Q: What does B3LYP-D4/C-PCM give for the fourth transition state in the aqueous cleavage of the Al-As bond of Al(OH)2(H2O)-AsH2 (a cluster model of AlAs) by H3PO4 (3 further explicit waters, etchant at 1 mol/L, a path on which the metal first binds the new group; at this point: Al-As breaks)?
A: The d(Al–As) for the bond to the leaving group is 3.406 Å and the magnitude of the imaginary vibrational frequency is 48 cm⁻¹.